Relaxed structures from a DFT study of Ga on Mg's site next to Ga on Mg's site in MgO (Fm-3m)

They can include metastable forms and reference structures, such as a clean host or a free molecule. Learned potentials proposed many of the starting structures, and made any amorphous part.

A periodic cell (Ga2Mg78O80, charge -2), relaxed in DD-r2SCAN (33.3% exact exchange):
160
Lattice="4.1658 8.3316 -8.3316 8.3316 8.3316 4.1658 8.3316 -8.3316 4.1658" pbc="T T T"
Mg 4.163 6.278 -6.275
O 8.32 4.177 -6.245
O 6.241 6.234 -6.232
Mg 6.224 8.332 -6.221
O 8.423 8.332 -6.17
O 8.309 2.097 -4.167
Mg 10.411 2.099 -4.185
Mg 4.157 4.169 -4.16
O 6.246 4.166 -4.162
Mg 8.324 4.175 -4.168
O 10.387 4.194 -4.169
Mg 6.239 6.248 -4.164
O 8.326 6.248 -4.162
Mg 10.406 6.246 -4.169
Mg 8.332 8.332 -4.159
O 10.436 8.332 -4.159
O 8.326 10.415 -4.162
Mg 10.406 10.417 -4.169
O 10.387 12.469 -4.169
O 4.162 6.233 -4.142
O 6.26 8.332 -4.142
Mg 6.29 0 -2.083
O 8.331 0 -2.08
Mg 10.444 0 -2.104
Mg 4.168 2.099 -2.063
O 6.27 2.097 -2.08
Mg 8.34 2.088 -2.091
O 10.411 2.081 -2.096
Mg 12.494 2.054 -2.109
O 14.573 2.097 -2.066
O 2.117 2.287 -2.065
O 4.192 4.194 -2.078
Mg 6.255 4.175 -2.08
O 8.333 4.166 -2.085
Mg 10.422 4.169 -2.088
O 12.495 4.187 -2.065
Mg 14.566 4.162 -2.082
O 16.651 4.155 -2.079
O 6.253 6.248 -2.086
Mg 8.34 6.248 -2.083
O 10.417 6.233 -2.105
Mg 16.639 6.226 -2.082
Mg 12.488 6.255 -2.069
O 14.57 6.251 -2.074
Mg 6.247 8.332 -2.088
O 8.319 8.332 -2.106
Mg 10.423 8.332 -2.136
O 12.522 8.332 -2.102
Mg 14.564 8.332 -2.078
O 16.6 8.332 -2.102
Mg 8.34 10.415 -2.083
O 10.417 10.43 -2.105
Mg 12.488 10.409 -2.069
O 14.57 10.412 -2.074
Mg 16.639 10.437 -2.082
Mg 10.422 12.495 -2.088
O 12.495 12.476 -2.065
Mg 14.566 12.501 -2.082
O 12.478 0 -1.871
O 10.432 8.332 -0.21
O 10.416 -4.144 -0.017
Mg 6.272 -2.105 0
O 8.341 -2.08 -0.008
Mg 10.423 -2.077 -0.012
Mg 4.324 0 0.039
O 6.31 0 0.02
Mg 8.347 0 -0.004
O 10.388 0 0.02
Mg 2.085 2.066 0.012
O 4.224 2.122 0.009
Mg 6.272 2.105 0
O 8.341 2.081 -0.008
Mg 10.423 2.077 -0.012
O 12.493 2.099 0.024
Mg 14.571 2.083 0.002
O 10.416 4.145 -0.017
Mg 4.167 4.17 0.002
O 6.259 4.177 -0.003
Mg 8.344 4.17 0
Mg 12.489 4.163 0.006
O 14.578 4.166 0.004
Mg 16.656 4.157 -0.002
O 8.338 6.234 -0.016
Mg 14.57 6.244 0.009
O 16.641 6.235 -0.002
Mg 18.742 6.233 -0.019
Mg 6.248 6.265 0.004
Mg 10.416 6.277 0.027
O 12.5 6.251 0.014
Mg 8.354 8.332 -0.027
Mg 12.467 8.332 0.022
O 14.579 8.332 -0.002
Mg 16.621 8.332 0.001
O 18.602 8.332 -0.023
Mg 10.417 10.386 0.027
O 12.5 10.412 0.014
Mg 14.57 10.419 0.009
Mg 12.488 0 0.054
O 2.473 0 0.222
O 7.94 8.332 1.862
Mg 6.246 -4.162 2.082
O 8.317 -4.122 2.061
Mg 10.413 -4.108 2.091
Mg 4.165 -2.067 2.08
O 6.261 -2.081 2.086
Mg 8.33 -2.077 2.074
O 10.412 -2.067 2.085
Mg 12.504 -2.086 2.087
Mg 6.275 0 2.109
O 8.336 0 2.09
Mg 10.404 0 2.081
O 12.475 0 2.077
Mg 4.165 2.067 2.08
O 6.261 2.081 2.086
Mg 8.33 2.077 2.074
O 10.412 2.067 2.085
Mg 12.504 2.086 2.087
O 14.585 2.084 2.08
O 8.317 4.122 2.061
Mg 10.413 4.108 2.091
O 12.524 4.137 2.087
Mg 6.246 4.162 2.082
Mg 14.586 4.157 2.086
O 16.665 4.166 2.08
O 10.449 6.045 2.101
O 6.189 6.21 2.075
Mg 12.5 6.233 2.103
O 14.601 6.235 2.086
Mg 16.672 6.244 2.075
Mg 8.329 6.266 2.072
O 18.742 6.251 2.07
O 12.639 8.332 2.107
Ga 10.427 8.332 2.289
Ga 8.318 8.332 3.961
O 8.296 -6.045 4.149
Mg 12.47 0 4.141
O 14.488 0 4.088
O 8.296 6.045 4.149
Mg 8.332 -4.108 4.159
O 10.427 -4.122 4.189
O 8.333 -2.067 4.164
Mg 10.415 -2.077 4.176
O 12.484 -2.081 4.164
Mg 8.341 0 4.169
O 10.408 0 4.159
O 8.333 2.067 4.164
Mg 10.415 2.077 4.176
O 12.484 2.081 4.164
Mg 14.58 2.067 4.169
O 16.669 2.097 4.15
Mg 8.332 4.108 4.159
O 10.427 4.122 4.189
Mg 12.499 4.162 4.168
O 14.591 4.155 4.163
Mg 16.676 4.162 4.166
O 12.556 6.21 4.175
Mg 10.416 6.266 4.177
Mg 14.421 0 6.211
O 14.521 2.122 6.241
Mg 16.66 2.066 6.238

A periodic cell (Ga2Mg78O80, charge +2), relaxed in r2SCAN:
160
Lattice="4.2038 8.4076 -8.4076 8.4076 8.4076 4.2038 8.4076 -8.4076 4.2038" pbc="T T T"
Mg 4.203 6.287 -6.286
O 6.3 6.32 -6.316
Mg 8.413 6.301 -6.301
Mg 6.325 8.408 -6.268
Mg 8.413 10.514 -6.301
Ga 12.591 0 -4.183
O 8.413 2.091 -4.203
Mg 10.49 2.121 -4.202
O 2.102 4.197 -4.194
Mg 4.205 4.205 -4.202
O 6.302 4.203 -4.203
Mg 8.405 4.206 -4.204
O 10.52 4.197 -4.205
Mg 12.609 4.233 -4.203
O 4.204 6.315 -4.21
Mg 6.307 6.303 -4.198
O 8.407 6.307 -4.206
Mg 10.508 6.308 -4.208
O 6.297 8.408 -4.206
Mg 8.41 8.408 -4.203
O 10.506 8.408 -4.211
O 8.407 10.509 -4.206
Mg 10.508 10.507 -4.208
O 10.52 12.619 -4.205
Mg 12.609 12.582 -4.203
O 12.623 0 -2.184
Mg 6.333 0 -2.1
O 8.419 0 -2.113
Mg 10.492 0 -2.081
O 2.095 2.016 -2.096
Mg 4.222 2.121 -2.102
O 6.299 2.091 -2.102
Mg 8.408 2.106 -2.099
O 10.518 2.095 -2.108
Mg 12.61 2.121 -2.082
O 14.707 2.088 -2.112
O 4.192 4.197 -2.1
Mg 6.308 4.206 -2.101
O 8.41 4.203 -2.102
Mg 10.507 4.205 -2.102
O 12.61 4.197 -2.111
Mg 14.714 4.208 -2.097
O 6.305 6.307 -2.099
Mg 8.405 6.303 -2.107
O 10.508 6.315 -2.095
Mg 12.611 6.307 -2.104
O 14.709 6.305 -2.1
Mg 16.808 6.303 -2.103
O 8.415 8.408 -2.098
Mg 10.509 8.408 -2.134
O 12.596 8.408 -2.093
Mg 14.709 8.408 -2.105
O 16.816 8.408 -2.088
Mg 8.405 10.513 -2.107
O 10.508 10.501 -2.095
Mg 12.611 10.508 -2.104
O 14.709 10.51 -2.1
Mg 16.808 10.512 -2.103
Mg 10.507 12.611 -2.102
O 12.61 12.618 -2.111
Mg 14.714 12.607 -2.097
O 2.035 0 -0.066
Mg 6.312 -2.105 0.002
O 8.411 -2.102 -0.001
Mg 10.508 -2.1 0.003
Mg 4.241 0 0.019
O 6.304 0 -0.013
Mg 8.411 0 0.004
O 10.523 0 -0.008
Mg 12.611 0 0.033
Mg 2.118 2.127 0.018
O 4.193 2.088 -0.005
Mg 6.312 2.105 0.002
O 8.411 2.102 -0.001
Mg 10.508 2.1 0.003
O 12.612 2.093 -0.006
Mg 14.715 2.105 0.006
Mg 4.206 4.208 0.003
O 6.306 4.204 0.002
Mg 8.405 4.2 -0.003
O 10.509 4.211 0.01
Mg 12.613 4.203 0.001
O 14.71 4.204 0.001
Mg 16.812 4.202 0
Mg 6.299 6.301 -0.004
O 8.412 6.32 0.011
Mg 10.509 6.287 -0.019
O 12.601 6.312 0.007
Mg 14.711 6.302 -0.001
O 16.821 6.317 0.001
Mg 18.897 6.287 0.001
Mg 8.387 8.408 -0.036
Mg 12.628 8.408 -0.02
O 14.7 8.408 0.013
Mg 16.787 8.408 0
O 19 8.408 -0.011
Mg 10.509 10.528 -0.019
O 12.601 10.503 0.007
Mg 14.711 10.513 -0.001
O 10.496 8.408 0.083
O 4.202 -4.204 2.101
Mg 6.302 -4.2 2.1
O 8.418 -4.22 2.112
Mg 10.51 -4.175 2.102
O 6.306 -2.103 2.099
Mg 8.407 -2.095 2.101
O 10.51 -2.1 2.103
Mg 12.611 -2.1 2.107
O 4.191 0 2.088
Mg 6.312 0 2.104
O 8.408 0 2.097
Mg 10.508 0 2.107
O 12.614 0 2.11
Mg 14.71 0 2.102
O 6.306 2.103 2.099
Mg 8.407 2.095 2.101
O 10.51 2.1 2.103
Mg 12.611 2.1 2.107
O 14.713 2.101 2.105
Mg 6.302 4.2 2.1
O 8.418 4.22 2.112
Mg 10.51 4.175 2.102
O 12.6 4.211 2.104
Mg 14.715 4.202 2.103
O 16.817 4.204 2.102
O 6.316 6.32 2.108
Mg 8.39 6.281 2.085
Mg 12.63 6.287 2.101
O 14.706 6.317 2.102
Mg 16.816 6.302 2.104
O 18.926 6.312 2.095
O 10.503 6.392 2.108
Ga 10.529 8.408 2.082
O 12.528 8.408 2.114
O 8.473 8.408 2.169
O 8.413 -6.392 4.199
O 10.498 -4.22 4.195
O 8.406 -2.1 4.204
Mg 10.509 -2.095 4.206
O 12.61 -2.103 4.208
Mg 8.408 0 4.2
O 10.507 0 4.209
Mg 12.604 0 4.203
O 14.725 0 4.219
O 8.406 2.1 4.204
Mg 10.509 2.095 4.206
O 12.61 2.103 4.208
Mg 14.707 2.106 4.2
O 16.82 2.088 4.215
O 10.498 4.22 4.195
Mg 12.614 4.2 4.207
O 14.714 4.204 4.205
Mg 16.813 4.208 4.2
Mg 10.526 6.281 4.221
O 12.6 6.32 4.198
O 8.413 6.392 4.199
O 12.609 -4.204 6.305
Mg 14.675 0 6.287
O 14.723 2.088 6.312
Mg 16.798 2.127 6.289

A periodic cell (Ga2Mg78O80), relaxed in r2SCAN:
160
Lattice="4.2038 8.4076 -8.4076 8.4076 8.4076 4.2038 8.4076 -8.4076 4.2038" pbc="T T T"
O 8.394 4.204 -6.298
Mg 4.201 6.302 -6.311
O 6.304 6.294 -6.307
Mg 8.409 6.316 -6.297
Mg 6.303 8.405 -6.302
O 8.408 8.409 -6.303
Mg 8.407 10.509 -6.301
O 8.413 2.106 -4.201
Mg 10.516 2.106 -4.205
O 2.104 4.204 -4.201
Mg 4.202 4.204 -4.2
O 6.305 4.204 -4.203
Mg 8.412 4.204 -4.201
O 10.497 4.204 -4.224
O 4.203 6.291 -4.203
Mg 6.314 6.3 -4.2
O 8.413 6.302 -4.201
Mg 10.516 6.302 -4.205
O 6.325 8.38 -4.202
Mg 8.412 8.403 -4.2
O 10.512 8.402 -4.203
O 8.428 10.492 -4.202
Mg 10.511 10.498 -4.201
O 10.52 12.611 -4.205
Mg 12.594 12.611 -4.19
O 12.625 4.204 -2.288
O 8.407 0 -2.1
Mg 10.512 -0.003 -2.098
O 12.612 -0.026 -2.122
O 2.101 2.107 -2.106
Mg 4.203 2.108 -2.093
O 6.303 2.106 -2.1
Mg 8.406 2.102 -2.097
O 10.512 2.114 -2.092
Mg 12.618 2.092 -2.104
O 14.715 2.097 -2.106
O 4.21 4.204 -2.103
Mg 6.3 4.204 -2.109
O 8.4 4.204 -2.108
Mg 10.522 4.204 -2.114
Mg 14.729 4.204 -2.118
O 6.303 6.302 -2.1
Mg 8.406 6.305 -2.097
O 10.512 6.294 -2.092
Mg 12.618 6.315 -2.104
O 14.715 6.311 -2.106
Mg 16.815 6.306 -2.097
Mg 6.302 8.405 -2.105
O 8.407 8.408 -2.1
Mg 10.512 8.41 -2.098
O 12.612 8.434 -2.122
Mg 14.711 8.411 -2.098
O 16.815 8.406 -2.1
Mg 8.408 10.511 -2.105
O 10.512 10.513 -2.101
Mg 12.609 10.513 -2.108
O 14.712 10.522 -2.103
Mg 16.817 10.499 -2.093
Mg 10.509 12.611 -2.093
O 12.612 12.611 -2.102
Mg 14.703 12.611 -2.08
Ga 12.67 4.204 -0.06
Mg 6.298 -2.104 0.001
O 8.4 -2.104 -0.002
Mg 10.499 -2.109 -0.001
Mg 12.613 -0.062 -0.002
O 2.1 -0.008 -0.009
Mg 4.201 0.001 0.005
O 6.302 -0.006 0
Mg 8.401 -0.003 -0.004
O 10.489 -0.017 0.008
O 12.613 1.9 -0.002
Mg 2.099 2.104 -0.002
O 4.204 2.101 0.004
Mg 6.296 2.089 -0.001
O 8.386 2.086 0.004
Mg 10.518 2.095 -0.011
Mg 14.714 2.091 -0.006
Mg 4.205 4.204 -0.002
O 6.299 4.204 0.005
Mg 8.331 4.204 -0.013
O 14.895 4.204 -0.012
Mg 16.868 4.204 0
Mg 6.296 6.318 -0.001
O 8.386 6.322 0.004
Mg 10.518 6.312 -0.011
Mg 14.714 6.316 -0.006
O 16.835 6.324 0.002
Mg 18.919 6.318 0.003
O 12.613 6.507 -0.002
Mg 8.401 8.411 -0.004
O 10.49 8.424 0.008
O 14.733 8.435 0.001
Mg 16.82 8.412 0.004
O 18.92 8.414 0
Mg 12.613 8.47 -0.002
Mg 10.499 10.516 -0.001
O 12.611 10.525 0
Mg 14.722 10.515 0.004
O 10.286 4.204 0.108
Mg 6.308 -4.204 2.103
O 8.409 -4.204 2.09
Mg 10.516 -4.204 2.097
O 6.305 -2.101 2.1
Mg 8.406 -2.096 2.095
O 10.509 -2.107 2.098
Mg 12.611 -2.108 2.11
Mg 6.303 -0.003 2.102
O 8.413 0.009 2.099
Mg 10.511 -0.023 2.098
O 12.602 -0.016 2.121
O 6.31 2.105 2.103
Mg 8.39 2.092 2.097
Mg 12.621 2.095 2.092
O 14.703 2.114 2.099
O 10.504 2.165 2.105
O 4.224 4.204 2.086
Mg 6.289 4.204 2.104
O 8.439 4.204 2.133
Ga 10.52 4.204 2.089
Mg 14.723 4.204 2.091
O 16.833 4.204 2.117
O 10.504 6.243 2.105
O 6.31 6.302 2.103
Mg 8.39 6.316 2.097
Mg 12.621 6.312 2.092
O 14.703 6.294 2.099
Mg 16.816 6.304 2.098
O 18.92 6.303 2.103
O 8.413 8.399 2.099
Mg 10.511 8.43 2.098
O 12.602 8.424 2.121
Mg 14.709 8.411 2.099
O 12.501 4.204 2.323
Mg 8.415 -4.204 4.147
O 8.409 -6.324 4.182
O 10.531 -4.204 4.18
O 8.409 -2.084 4.182
Mg 10.507 -2.104 4.201
O 12.611 -2.101 4.208
Mg 8.407 0.001 4.201
O 10.508 0.008 4.195
Mg 12.609 -0.001 4.208
O 14.709 0.006 4.204
O 8.409 2.105 4.197
Mg 10.51 2.093 4.22
O 12.603 2.087 4.224
Mg 14.706 2.104 4.205
O 16.808 2.104 4.202
O 10.472 4.204 4.17
O 14.714 4.204 4.211
Mg 16.811 4.204 4.203
O 8.409 6.303 4.197
Mg 10.51 6.315 4.22
O 12.603 6.32 4.224
Mg 8.407 8.406 4.201
Mg 12.617 4.204 4.279
Mg 14.711 0.004 6.306
O 14.712 2.102 6.304
Mg 16.813 2.096 6.299

A periodic cell (Ga2Mg78O80, charge -2), relaxed in r2SCAN:
160
Lattice="4.2038 8.4076 -8.4076 8.4076 8.4076 4.2038 8.4076 -8.4076 4.2038" pbc="T T T"
O 8.402 4.209 -6.303
Mg 4.21 6.314 -6.318
O 6.304 6.278 -6.268
Mg 8.405 6.319 -6.304
Mg 8.405 10.496 -6.304
Mg 6.309 8.408 -6.214
O 8.492 8.408 -6.217
O 8.386 2.117 -4.207
Mg 10.521 2.093 -4.217
O 12.603 2.303 -4.197
Mg 4.195 4.202 -4.195
O 6.302 4.197 -4.197
Mg 8.405 4.203 -4.207
O 10.49 4.225 -4.206
O 4.2 6.293 -4.183
Mg 6.299 6.292 -4.195
O 8.405 6.3 -4.196
Mg 10.504 6.301 -4.206
O 6.315 8.408 -4.169
Mg 8.418 8.408 -4.191
O 10.532 8.408 -4.193
O 8.405 10.515 -4.196
Mg 10.504 10.514 -4.206
O 10.49 12.59 -4.206
O 12.603 14.513 -4.197
Mg 6.353 0 -2.097
O 8.402 0 -2.09
Mg 10.531 0 -2.133
Mg 4.191 2.093 -2.088
O 6.326 2.117 -2.098
Mg 8.415 2.104 -2.111
O 10.511 2.097 -2.112
Mg 12.618 2.094 -2.115
O 14.712 2.13 -2.065
O 2.109 2.303 -2.107
O 4.222 4.225 -2.099
Mg 6.307 4.203 -2.098
O 8.41 4.197 -2.108
Mg 10.517 4.202 -2.11
O 12.61 4.231 -2.08
Mg 14.705 4.205 -2.1
O 16.81 4.198 -2.099
O 6.307 6.3 -2.108
Mg 8.413 6.292 -2.11
O 10.513 6.293 -2.122
Mg 12.605 6.313 -2.088
O 14.707 6.311 -2.095
Mg 16.803 6.294 -2.099
O 8.397 8.408 -2.135
Mg 10.523 8.408 -2.145
O 12.632 8.408 -2.114
Mg 14.704 8.408 -2.098
Mg 8.413 10.523 -2.11
O 10.513 10.523 -2.122
Mg 12.605 10.503 -2.088
O 14.707 10.504 -2.095
Mg 16.803 10.522 -2.099
Mg 10.517 12.614 -2.11
O 12.61 12.585 -2.08
Mg 14.705 12.61 -2.1
O 12.609 0 -1.924
O 10.511 8.408 -0.176
Mg 8.403 8.408 -0.091
O 10.509 -4.177 -0.021
Mg 6.317 -2.114 -0.002
O 8.413 -2.097 -0.006
Mg 10.514 -2.095 -0.013
Mg 4.297 0 0.015
O 6.347 0 0.026
Mg 8.416 0 -0.003
O 10.488 0 0.013
Mg 12.597 0 0.045
Mg 2.109 2.075 0.009
O 4.24 2.13 0.006
Mg 6.317 2.114 -0.002
O 8.413 2.097 -0.006
Mg 10.514 2.095 -0.013
O 12.607 2.115 0.021
Mg 14.707 2.115 0.009
Mg 4.203 4.206 0
O 6.31 4.209 -0.002
Mg 8.414 4.202 -0.001
O 10.509 4.177 -0.021
Mg 12.602 4.206 0.009
O 14.71 4.21 0.007
Mg 16.813 4.205 -0.003
Mg 6.307 6.319 -0.001
O 8.408 6.278 -0.036
Mg 10.502 6.314 0.014
O 12.608 6.31 0.011
Mg 14.705 6.303 0.01
O 16.793 6.29 -0.003
Mg 18.929 6.315 -0.013
Mg 12.589 8.408 0.032
O 14.718 8.408 -0.01
Mg 16.767 8.408 -0.003
O 18.737 8.408 -0.01
Mg 10.502 10.501 0.014
O 12.608 10.505 0.011
Mg 14.704 10.512 0.01
O 2.41 0 0.308
O 8.098 8.407 1.795
Mg 6.305 -4.202 2.103
O 8.39 -4.16 2.083
Mg 10.503 -4.147 2.108
O 6.313 -2.101 2.105
Mg 8.402 -2.095 2.093
O 10.506 -2.085 2.103
Mg 12.616 -2.107 2.105
Mg 6.322 0 2.122
O 8.41 0 2.109
Mg 10.5 0 2.099
O 12.587 0 2.092
Mg 14.702 0 2.09
O 6.313 2.101 2.105
Mg 8.402 2.095 2.093
O 10.506 2.086 2.103
Mg 12.616 2.107 2.105
O 14.714 2.108 2.096
Mg 10.503 4.148 2.108
Mg 6.305 4.202 2.103
O 8.39 4.16 2.083
O 12.63 4.183 2.105
Mg 14.714 4.205 2.106
O 16.818 4.21 2.096
O 10.516 6.105 2.097
O 6.268 6.278 2.097
Mg 8.4 6.332 2.093
Mg 12.599 6.315 2.116
O 14.734 6.29 2.106
Mg 16.823 6.303 2.093
O 18.919 6.31 2.092
O 12.791 8.408 2.113
Ga 10.419 8.408 2.196
O 14.627 0 4.116
Ga 8.497 8.408 4.11
O 10.525 -4.16 4.224
Mg 8.413 -4.147 4.199
O 8.41 -2.085 4.203
Mg 10.514 -2.095 4.214
O 12.603 -2.101 4.201
Mg 8.416 0 4.207
O 10.505 0 4.198
Mg 12.594 0 4.184
O 8.41 2.086 4.203
Mg 10.514 2.095 4.214
O 12.603 2.101 4.201
Mg 14.714 2.089 4.203
O 16.816 2.13 4.168
Mg 8.413 4.148 4.199
O 10.525 4.16 4.224
Mg 12.61 4.202 4.204
O 14.717 4.198 4.202
Mg 16.822 4.205 4.203
Mg 10.516 6.332 4.213
O 12.648 6.278 4.21
O 12.569 0 6.28
Mg 14.618 0 6.292
O 14.675 2.13 6.301
Mg 16.807 2.075 6.297
